## Ga₂Al₄N₃As₃ in Pmm2, no. 25
HSE06 results
remark: doubtful
calculated band gap: 0.33 eV

## GeO2 in Pna21, +1% uniaxial strain along [100]
HSE06 results
calculated band gap: 5.65 eV
lab value: unstrained GeO2 (rutile, P42/mnm): band gap = 4.68 eV

## MgGa2PbN4 in I-42m, on the lattice of MgGa2SnN4
HSE06 results
calculated band gap: 1.82 eV

## ZnMg3S3Se in R3m, on the lattice of CdMg3S3Se
revM06 results
calculated band gap: 4.61 eV

## tetragonal VIr, under +3.6% shear between [110] and [001]
HSE06 results
calculated band gap: 0.00 eV

## AgInGa₄S₄Se₄ in P4̄2m, no. 111, under +2.25% shear between [110] and [001]
SCAN0 results
calculated band gap: 2.15 eV

## BaLaCuS2Se in Cmcm
r²SCAN+D4 results
calculated band gap: 1.56 eV

## InGa₂AlP₄ in Cm, no. 8
DD-r²SCANH results
calculated band gap: 2.33 eV